compound  space group  system  method  remark  lattice strain Δd/d0 of the (110) planes [%]
NbZrO4  P-4m2  -1% biaxial strain in the (110) plane  GGA-PBE  -  0.559
TlSe-type InGaSe2  I4/mcm  +1.5% biaxial strain in the (110) plane  r²SCAN  -  -1.216
Ca3Hg2  P4/mbm  +0.75% biaxial strain in the (110) plane  GGA-PBE  -  -0.718
MnCoSn4  #97  biaxially strained by +0.75% in the (110) plane  GGA-PBE  doubtful  -0.353